Simulation summary

ωB97M-V//r2SCAN+rVV10 run on hydroxylated α-Al2O3(0001) surface (15.3 bridging OH nm⁻²), reaction O-H* + (O)2HfCl2* → (O)3HfCl* + HCl (later ligand exchange; following O-H* + HfCl4 → O-HfCl3* + HCl and then O-H* + O-HfCl3* → (O)2HfCl2* + HCl; the grafted Hf is bonded to two O and two OH of the surface), lateral cell area of 1.37 nm² (remark: not checked against measurements) finished: ΔE to the non-interacting products (reaction energy) = 1.34 eV, reaction energy to the separated products at the best site found = 1.28 eV, reaction energy ΔE before by-product desorption, products adsorbed = 1.08 eV, energy required to desorb the gaseous product = 0.27 eV
r2SCAN + Boltzmann transport run on h-Al2Ti, axes labelled so that a is shorter than b (remark: this method missed its lab check) finished: electron mean free path λ along a at 295 K, from the ρλ product and the phonon-limited resistivity = 12.2 nm, λb at 295 K, electron mean free path from (ρλ)_b/ρph,b = 11.8 nm, electron mean free path λ along c at 295 K, from the ρλ product and the phonon-limited resistivity = 11.2 nm, current-weighted electron MFP along a at 295 K = 13.1 nm, current-weighted average electronic mean free path in the b direction at 295 K = 12.7 nm, current-weighted electron mean free path along the c axis at 295 K = 12.1 nm
r2SCAN+rVV10 run on amorphous HfO2 with 6.7 OH/nm², inhibitor layer of pyrrole (bound by pyrrole + OH* → C4H4N* + H2O), lateral cell area 1.19 nm², 0.8 molecules per square nanometre (remark: one patch of a glass that a learned potential made) finished: projected vdW area of the molecules per unit surface area, overlaps counted once = 0.17, diameter of the largest gap in the layer = 9.2 angstrom, mean top-atom height of the adsorbed molecules above the surface = 2.8 angstrom
HSE06 hybrid DFT run on α-quartz GeO2, oxygen divacancy (Vac_O–Vac_O), charge +1, spin 1/2, about C1 symmetry, nucleus: O with 2 Ge at 1.73 to 1.76 Å, 3.47 Å from the atom with the most spin (remark: this charge is never the stable one) finished: ¹⁷O principal hyperfine coupling constant (smallest in magnitude) = -19.2 MHz, intermediate-magnitude principal value of the ¹⁷O hyperfine tensor = -19.4 MHz, principal component of A(¹⁷O) with the largest absolute value = -42.2 MHz, core-polarization contribution to the ¹⁷O isotropic hyperfine coupling constant = 5.83 MHz
ωB97M-V//PBE0-D3(BJ) run on gas-phase reaction Ge(OAc)2 → Ge(OAc) + OAc (remark: not checked against measurements) finished: ΔH_diss(298 K) of the bond = 412.4 kJ mol⁻¹, ΔG (298 K, 1 bar) = 356 kJ mol⁻¹, ΔG (500 K, 1 bar) = 317 kJ mol⁻¹, ΔG (700 K, 1 bar) = 278 kJ mol⁻¹
PW6B95-D3(BJ)//ωB97X-D3(BJ) run on gas-phase reaction Mo(CO)5 + SiH3OH → MoH(OSiH3)(CO)5, second reactant: a molecular model of a lone silanol, in its smallest model; surface modeled: silica (remark: not checked against measurements) finished: enthalpy change of the reaction at 298 K = 9.6 kJ mol⁻¹
r2SCAN+rVV10 run on tetragonal Hf0.5Zr0.5O2 (P42/nmc), on a (001) polar-phase template at -1% epitaxial strain, in its own energetically favored orientation, one Hf16Zr16O64 quasirandom configuration finished: mean Born dynamical charge of Hf = 5.33 e, mean Born dynamical charge of Zr = 5.41 e, mean Born dynamical charge of O = -2.68 e
transition-state theory on rev-vdW-DF2//r2SCAN+rVV10 run on amorphous SiO2 with 4.1 OH per nm², reaction O-H* + Hf(MeCp)2Me2 → O-Hf(MeCp)2Me* + CH4 (Hf(MeCp)2Me2 = dimethylbis(methylcyclopentadienyl)hafnium) at a full inhibitor layer of (dimethylamino)trimethylsilane (bound by SiMe3(NMe2) + H* → SiC3H9* + C2H7N; 2.8 per nm²), 1.45 nm² cell, gas at 10 Pa (remark: not checked against measurements; a spectator ligand has slipped on or left its metal; from a constrained structure, not a true saddle; one patch of a glass that a learned potential made; the slab has a lower form; with estimated vibrations) finished: log10 of the net turnover frequency in s⁻¹ at 150 °C, neglecting competing reactions = -25.2, log10 of the net turnover frequency in s⁻¹ at 250 °C, neglecting competing reactions = -20.8, log10 of the net turnover frequency in s⁻¹ at 350 °C, neglecting competing reactions = -17.9